DFT results

Task: estimate the PBEsol result for the [011]-oriented step edge on the aluminum-terminated (100) face of AlNi (Pm$\bar{3}$m) (unreconstructed, one layer high, from the vicinal (5 -1 1) surface with terraces 10.1 Å wide, lowest-energy edge termination in PBEsol at midway chemical potentials, whose least coordinated atom is Al with 7 neighbours, with 1 fewer Al atom per period than the crystal and its terraces would have).
Answer: lowering of the step energy by relaxation (per period) 188 meV, number of missing neighbours per period (within 2.98 Å, beyond the terraces') 4, step period 4.05 Å and step height 2.86 Å

Task: estimate the PBEsol result for the [001]-oriented step edge on the (110) face of MoSi$_2$ (C11b structure, unreconstructed, one layer high, from the vicinal (310) surface with terraces 4.5 Å wide).
Answer: lowering of the step energy by relaxation (per period) 132 meV, number of missing neighbours per period (within 3.13 Å, beyond the terraces') 6, step period 7.82 Å and step height 2.26 Å

Q: What does PBEsol give for the step running along [1$\bar{2}$10] that results from misorientation towards (10$\bar{1}$0) on the (10$\bar{1}$1) surface of Ru (P6$_3$/mmc) (unreconstructed, terrace ending in a close pair of planes, one layer high, from the vicinal (40-43) surface with terraces 18.2 Å wide, second lowest-energy edge termination in PBEsol, whose least coordinated atom is Ru with 6 neighbours)?
A: The lowering of the step energy by relaxation (per period) is 79 meV, the number of missing neighbours per period (within 3.15 Å, beyond the terraces') is 2.62, the step period is 2.69 Å and the step height is 2.04 Å.

Task: estimate the PBEsol result for the [1$\bar{1}$1]-oriented step edge on the (110) face of W (Im$\bar{3}$m) (unreconstructed, one layer high, from the vicinal (6 5 -1) surface with terraces 14.2 Å wide).
Answer: lowering of the step energy by relaxation (per period) 224 meV, number of missing neighbours per period (within 3.28 Å, beyond the terraces') 2, step period 2.73 Å and step height 2.23 Å